r²SCAN predicts that orthorhombic CaNi₂In (space group Pmma, orthorhombic) has an optical dielectric constant (real part, 633 nm) of -6.7 and an ε″(633 nm) of 17.
r2SCAN+rVV10 gives monoclinic Ga₃PTe₃ (space group Cm, monoclinic) an energy above the ground-state hull of 43 meV/atom, a cohesive energy per atom of 3.26 eV atom⁻¹, a calculated density of 5.40 g/cm^3 and an E_form (SOC) of -0.372 eV atom⁻¹.
r²SCAN gives hexagonal Y₈CoAl₃ (space group P6₃mc, hexagonal) a largest sphere-integrated spin magnetic moment of 1.12 μ_B and a min E(other magnetic orders) − min E(altermagnetic orders) of -6.3 meV per magnetic atom.
r²SCAN gives β-erbium disilicate an electron DOS mass mde of 0.50 m₀, a CB effective density of states at room temperature of 9e+18 cm^-3, a gap to the next-higher conduction band of 1.25 eV, a hole effective mass mh* of 3.3 m₀, a hole density-of-states effective mass of 4.3 m₀ and a hole effective density of states (Nv) at room temperature of 2.3e+20 cm^-3.
r²SCAN gives orthorhombic Ni₅PtAl₆ (space group Cmmm, orthorhombic) a Bader volume averaged over Ni sites of 17.3 Å^3, a Bader volume averaged over Pt sites of 25.7 Å^3 and a Bader volume averaged over Al sites of 5.7 Å^3.
r²SCAN gives tetragonal Ti₄Fe (space group I4/mmm, tetragonal) an ε2^inter(3 eV) of 20 and an ε2^inter(5 eV) of 7.7.
r²SCAN predicts that monoclinic Cr₂Mn₃C₂ (space group C2/c, monoclinic) has a μ_0M_s of 0.50 T and a Fermi-level spin polarization of -7 %.
r2SCAN+rVV10 predicts that orthorhombic CuInTeS (space group I2₁2₁2₁, orthorhombic) has an elastic constant C11 of 79.8 GPa, an elastic constant C12 of 55.6 GPa, an elastic constant C13 of 51.3 GPa, an elastic constant C22 of 83.9 GPa, an elastic constant C23 of 51.9 GPa and an elastic constant C33 of 79.3 GPa.
r²SCAN gives tetragonal NiPd₅As (space group P4/mmm, tetragonal) a N(EF) of 0.37 per eV per atom.
r2SCAN+rVV10 gives cubic (NH₄)₂SeBr₆ (space group Fm-3m, cubic) an atomic volume of 16.5 Å³/atom.
r²SCAN predicts that tetragonal Bi₃Ni₁₈AsS₁₆ (space group I4/mmm, tetragonal) has a mean Bader effective charge QB of Bi of 0.84 e, a mean Bader effective charge QB of Ni of 0.45 e, a mean Bader effective charge QB of As of -0.20 e and a mean Bader effective charge QB of S of -0.65 e.
r²SCAN gives tetragonal LaRu₄B₄ (space group P4₂/n, tetragonal) a rigidity modulus of 105 GPa, an elastic modulus of 273 GPa, a Poisson ratio (ν) of 0.31, a calculated density of 8.54 g/cm^3, a K of 234 GPa and an elastic anisotropy index Aᵁ of 0.18.
HSE predicts that monoclinic C₁₀H₂₀Cl₂N₄Pd (space group P2₁/c, monoclinic) has a theoretical direct gap Eg^dir of 3.56 eV and a theoretical fundamental gap including spin–orbit effects of 3.56 eV.
r²SCAN predicts that monoclinic Y₆Si₂AsSe₃ (space group C2/m, monoclinic) has an ωp of 3.15 eV, a √⟨v_F²⟩ of 7.18 ×10⁵ m/s, a ρ0λ product of 36.8 ×10⁻¹⁶ Ω m², a minimum plasma frequency of 2.70 eV, a maximum plasma frequency of 3.46 eV and a figure of merit ρλ along the optimal transport axis of 31.5 ×10⁻¹⁶ Ω m².
r²SCAN predicts that rhombohedral AgZn₇Al₁₂ (space group R-3, rhombohedral) has a hyperbolic window width of 0.00 eV and a ⟨ε2^inter⟩ (800–2500 nm) of 125.
r²SCAN gives hexagonal Hf₅Al₃C (space group P6₃/mcm, hexagonal) a Hf 5d partial density of states at the Fermi level per eV per Hf atom of 0.91, an Al 3p partial density of states at the Fermi level per eV per Al atom of 0.29 and a C 2p partial density of states at the Fermi level per eV per C atom of 0.23.
r²SCAN gives monoclinic CrNi₄Ru (space group C2/m, monoclinic) a ρλ figure of merit along the worst transport axis of 13.9 ×10⁻¹⁶ Ω m².
r2SCAN+rVV10 predicts that triclinic (C₆H₄S₄)(C₆O₂I₄) (space group P-1, triclinic) has a local magnetic moment on O of 0.09 μ_B.
r²SCAN predicts that Ca5Bi (space group Cmmm) has a Ca–Bi nearest-neighbor distance of 3.51 Å and a distance between nearest calcium atoms of 3.62 Å.
r²SCAN predicts that hexagonal Sr₂Pd₇Al₁₂ (space group P-6, hexagonal) has a reflectivity for light of wavelength 450 nm of 47 %, a reflectivity for light of wavelength 550 nm of 54 %, a reflectivity for light of wavelength 633 nm of 58 % and a reflectivity for light of wavelength 650 nm of 59 %.
r²SCAN predicts that monoclinic Sc₂MnFeSi₂C (space group Cm, monoclinic) has an atomic volume of 14.1 Å³/atom.
r²SCAN predicts that MoMn2PtN (space group P4/mmm) has a largest sphere-integrated spin magnetic moment of 3.21 μ_B, a mean spin-splitting energy over the uppermost 1 eV of the occupied bands of 0.274 eV, a mean spin-splitting energy over the first 1 eV of the unoccupied bands of 0.31 eV and a min E(other magnetic orders) − min E(altermagnetic orders) of 0.5 meV per magnetic atom.
r²SCAN predicts that monoclinic TlRhF₅ (space group C2/c, monoclinic) has an energy separation to the next valence band of the same spin of 0.00 eV.
r²SCAN gives tetragonal CaNiPdSi₂ (space group I-4m2, tetragonal) a 3d-projected electron count per Ni site in the occupied bands of 8.9, a Ni 3d-band center vs. EF (occupied states) of -2.09 eV, a 4d-projected electron count per Pd site in the occupied bands of 9.3, a Pd 4d-band center vs. EF (occupied states) of -4.29 eV, a 3p-projected electron count per Si site in the occupied bands of 3.2 and a Si 3p-band center vs. EF (occupied states) of -3.44 eV.